Simulation summary

hybrid DFT (HSE06) run on YScO3 (Ibca), (011) surface, ending in Y2Sc2O6 over O, from the bulk band edges finished: EA = 0.28 eV
DFT (r2SCAN) run on Cu2Ge2U (#139), (101) facet, half a layer of U termination above Cu finished: outward relaxation of surface U atoms relative to the slab center = -0.32 Å
r²SCAN+rVV10 run on K3AlP2 (P-1), self-trapped hole finished: energy gain of the trapped state over the delocalized state = 0.18 eV
r²SCAN with HSE06 band edges run on Ba2F6Zn (#139), point defect V_Ba (remark: further charges may be stable) finished: number of unpaired electrons per defect of charge -1 = 1, number of unpaired electrons per defect of charge -2 = 0.00
PBE0 run on wurtzite OZn (#186), Na_Zn–Li_i (remark: a level of Na_Zn may be missing) finished: pair binding energy (Na_Zn′ + Li_i^• ⇌ (Na_Zn–Li_i)^×, energy cost of separating the pair) = 0.66 eV
DFT (r2SCAN) run on A-type O3Y2, (10-11) facet, half a layer of O termination above Y finished: surface energy σ = 1.24 J m⁻²; vs expt.: O3Y2 (cubic, Ia-3): mean surface energy = 1.66 J/m² (surface enthalpy)
DFT (r2SCAN) run on monoclinic HfO2 (P21/c), vacancy of O next to interstitial H (remark: at or just beyond a band edge in HSE06) finished: (2-/3-) thermodynamic transition level above the valence band edge = 4.89 eV
r²SCAN with HSE06 band edges run on AsNaO9W2 (#19), vanadium atom occupying a W lattice site, at (0.11, 0.11, 0.65), Wyckoff 4a finished: number of unpaired electrons per defect of charge +2 = 1, number of unpaired electrons per defect of charge +1 = 0.00, number of unpaired electrons per defect of charge -1 = 0.00
r²SCAN with HSE06 band edges run on LiGeBO4 (I-4), Pm on Li's site (remark: further charges may be stable) finished: luminescence band width at 300 K for capture of a hole by the defect with charge 0 = 0.81 eV
r²SCAN with HSE06 band edges run on Mg2GeSiN4 (Pmn21), Al on Si's site, in the growth that favours it most (remark: further charges may be stable) finished: defect formation energy ΔHD,q (q = 0, EF = EV) = 1.42 eV, defect formation energy ΔHD,q (q = -1, EF = EV) = 2.44 eV
hybrid DFT (HSE06) run on CrN2Sc (#166), (10-11) facet, half a layer of N termination above half a layer of Cr, half a layer of N and Sc, from the bulk band edges finished: EA = 3.01 eV
r²SCAN with HSE06 band edges run on C2N2S2Sr (#15), point defect S_i, chemical potentials set by the host's decomposition products finished: defect formation energy at mid-gap = 1.53 eV
hybrid DFT (HSE06) run on hexagonal La2O3, Al_La–N_O finished: metastable (+/0) thermodynamic transition level above the valence band edge = 2.41 eV, metastable (+/0) thermodynamic transition level below the conduction band edge = 2.89 eV, metastable (0/-) thermodynamic transition level above the valence band edge = 2.17 eV, metastable (0/-) thermodynamic transition level below the conduction band edge = 3.13 eV
DFT (r2SCAN) run on Mo3Ge0.5Ga0.5 (#223), random substitutional alloy finished: mean Mo–Ge NN distance = 2.76 Å, mean Mo–Ga NN distance = 2.76 Å
DD-RSH-CAM run on HfO4Si (#141), point defect Mo_Si finished: zero-phonon line (ZPL) for electron capture at q = +1 = 4.57 eV, Franck–Condon shift for electron capture at charge +1 = 1.29 eV, average vibrational quantum for electron capture by a centre of charge +1 = 99 meV, Huang–Rhys factor (lower bound) for electron capture in the +1 charge state = 13.0, classical activation energy for non-radiative electron capture by a centre of charge +1 = 2.09 eV, emission maximum assuming radiative electron capture by a center of charge +1 = 3.28 eV
DFT (r2SCAN) run on Si-I, B_Si–Sn_Si finished: lowest energy found at a separation of 3.85 Å relative to the nearest-neighbor pair (charge state -1) = 0.11 eV, lowest energy found at a separation of 4.52 Å relative to the nearest-neighbor pair (charge state -1) = 0.17 eV, lowest energy found at a separation of 5.45 Å relative to the nearest-neighbor pair (charge state -1) = 0.16 eV
DD-RSH-CAM run on AgGaGeS4 (#82), point defect V_Ag (remark: further charges may be stable) finished: (+/-) thermodynamic transition level above the valence band edge = 0.57 eV, (+/-) thermodynamic transition level below the conduction band edge = 3.16 eV
DFT (r2SCAN) run on orthorhombic BaO3Si finished: average volume per atom = 16.1 Å³ per atom
DFT (r2SCAN) run on hcp Gd, (0001) facet, Gd termination above Gd finished: outward relaxation of surface Gd atoms relative to the slab center = -0.06 Å
DFT (r2SCAN) run on C3TiZr2 (#164), (10-12) facet, C3TiZr2 termination above C3TiZr2 finished: surface energy σ = 1.67 J m⁻²
DD-RSH-CAM run on Cu2SiTe3 (#9), point defect Te_i (remark: further charges may be stable) finished: (0/2-) thermodynamic transition level above the valence band edge = 0.79 eV, (0/2-) thermodynamic transition level below the conduction band edge = 0.15 eV
DFT (r2SCAN) run on CuB4O7 (Cmcm), (100) surface, ending in O over B, from the bulk band edges finished: EA = 7.61 eV
r²SCAN+rVV10 run on Ba4Cr2S9U (#150), (10-11) facet, BaS termination above BaS and Cr, from the bulk band edges finished: EA = 3.56 eV
r²SCAN+rVV10 with HSE06 band edges run on CdMgTe2 (#26), point defect V_Cd (remark: further charges may be stable) finished: zero-phonon line (ZPL) for electron capture at q = -1 = 1.29 eV, Franck–Condon shift for electron capture at charge -1 = 0.32 eV, average vibrational quantum for electron capture by a centre of charge -1 = 21 meV, Huang–Rhys factor (lower bound) for electron capture in the -1 charge state = 15.6, classical activation energy for non-radiative electron capture by a centre of charge -1 = 0.73 eV, emission maximum assuming radiative electron capture by a center of charge -1 = 0.97 eV
r²SCAN with HSE06 band edges run on BO9Tb3W (#173), point defect Zr_Tb (remark: further charges may be stable; 4f levels left out) finished: (+/0) thermodynamic transition level above the valence band edge = 3.95 eV, (+/0) thermodynamic transition level below the conduction band edge = 0.91 eV
r²SCAN+rVV10 run on Sc3Se4 (R-3m) finished: layer thickness z_max − z_min from atomic coordinates = 9.44 Å, monolayer strain on release from the crystal = 0.0 %, center-to-center distance between adjacent layers in the bulk = 12.66 Å, distance of closest approach between atoms of different layers = 3.92 Å
DFT (r2SCAN) run on GeSi3Ti4 (#11), (100) facet, Ti2Si2 termination above GeSi finished: outward relaxation of surface Si atoms relative to the slab center = 0.00 Å, outward relaxation of surface Ti atoms relative to the slab center = -0.17 Å
r²SCAN with HSE06 band edges run on AgBS2 (R3c), S vacancy, site 18b at 0.04 0.25 0.64 finished: (2+/0) thermodynamic transition level above the valence band edge = 0.16 eV, (2+/0) thermodynamic transition level below the conduction band edge = 2.88 eV, (0/-) thermodynamic transition level above the valence band edge = 2.47 eV, (0/-) thermodynamic transition level below the conduction band edge = 0.57 eV, (-/2-) thermodynamic transition level above the valence band edge = 2.92 eV, (-/2-) thermodynamic transition level below the conduction band edge = 0.11 eV
r²SCAN with HSE06 band edges run on alpha-Al2O3, point defect Fe_Al finished: luminescence band width at 300 K for capture of a hole by the defect with charge -1 = 0.76 eV
r²SCAN+rVV10 with HSE06 band edges run on La3Au3Bi4 (I-43d), Au on La's site finished: (0/-) thermodynamic transition level above the valence band edge = 0.14 eV, (0/-) thermodynamic transition level below the conduction band edge = 0.64 eV, (-/2-) thermodynamic transition level above the valence band edge = 0.20 eV, (-/2-) thermodynamic transition level below the conduction band edge = 0.57 eV
r²SCAN with HSE06 band edges run on Cu2S3Si (#36), point defect F_S, Wyckoff position 4a at (0, 0.34, 0.84), chemical potentials most favourable to the defect finished: defect formation energy ΔHD,q (q = +1, EF = EV) = 1.33 eV, defect formation energy ΔHD,q (q = 0, EF = EV) = 2.09 eV, defect formation energy ΔHD,q (q = -1, EF = EV) = 2.85 eV
r²SCAN+rVV10 with HSE06 band edges run on BaAsSe3 (P21/c), Br on Se's site, site 4e at 0.13 0.19 0.95, in the growth that favours it most (remark: further charges may be stable) finished: defect formation energy at mid-gap = 1.24 eV